Computed values

PBE predicts that Y2ScInN4 (R3m, No. 160) has an E_form of -1.23 eV per atom. PBEsol predicts that Hf2Zr3O10 (R-3m) (at 2 GPa) has a mh* (harmonic average over directions) of 0.704 m0. LAK predicts that HfGePbO6 (P2, No. 3) (remark: doubtful: it includes the strain energy of another functional's geometry) has an E_form of -1.98 eV per atom. LDA predicts that Zr2NbRu3Si3 (Amm2) has a mean atomic volume of 15.0 Å^3/atom. PBE predicts that MgZn2O3 (Cmc21) (-1% biaxial strain in the (010) plane) has an average electron effective mass of 0.23 m0. PBE+U gives Lu4GdPd2In4 (Pbam, No. 55) an E_form of -0.69 eV per atom. PET-OMat-S (machine-learned potential) predicts that Pb5S2Se3 (R-3m, No. 166) has a B0 of 47 GPa. SevenNet-0 (machine-learned potential) predicts that AlInN2 (C2/m, No. 12) has a mean atomic volume of 11.0 Å^3/atom. RPBE predicts that RbPb2PBr2 (P-6m2, No. 187) ((0001) biaxial strain, ε = -2%) (remark: without LO-TO splitting) has a highest-frequency Γ mode without LO–TO splitting of 209 cm-1. r²SCAN gives a sheet of HfSSe (+2.4% biaxial strain in its plane) an electron affinity of 5.00 eV. SevenNet-0 (machine-learned potential) predicts that Zr2VRu3Si3 (Amm2) has an E_form of -0.81 eV per atom. MACE-MPA-0 (machine-learned potential) gives ZrTiN2 (P4/mmm, No. 123) (uniaxial strain ∥ [001]: -1.5%) an E_strain of 3.436 meV per atom and a uniaxial stress (+ tensile, − compressive) of -6.779 GPa.